crystal  space group  system  method  result  experiment
ordered Ga₀.₈Al₀.₂Sb(100) surface  I4̄, No. 82  19.4 Å film  GGA-PBEsol  theoretical smallest direct gap 0.866 eV  Ga0.8Al0.2Sb (alloy, F-43m): band gap = 0.94 eV (300 K, cast ingot, p-type 8.6e17 to 2.8e18 cm-3, optical)
HgCu₂GeSSe₃(010) surface  Cm, No. 8  12.1 Å film  HSE12s  theoretical smallest direct gap 1.372 eV  -
ordered Ge₀.₈Si₀.₂  C2/m, No. 12  -  r2SCAN meta-GGA  lattice constant a 13.18 Å; lattice constant b 3.976 Å; lattice constant c 9.737 Å; density 4.765 g/cm³; mean distance to the nearest neighbour 2.414 Å; β of the conventional cell 119.5 °  -
La2Ni3AgSi4  P-4m2  neutral Ag-on-La antisite, 30-atom cell  r2SCAN meta-GGA  mean outward shift of the defect site's first shell of neighbours -0.031 Å; largest shift of a host atom 0.132 Å  -